a bilayer of MoSiGeN4 (N-Si-N-Mo-N-Ge-N from the bottom) on MoSiGeN4 (N-Ge-N-Mo-N-Si-N from the bottom) in AbBcBbA BcCaCcB stacking (site order: bottom to top, uppercase = anion) was studied in HSE06 on r2SCAN+rVV10 geometries (remark: not checked against measurements), where its average electrostatic potential at the top-layer atoms relative to the bottom-layer atoms equals 155.0 mV.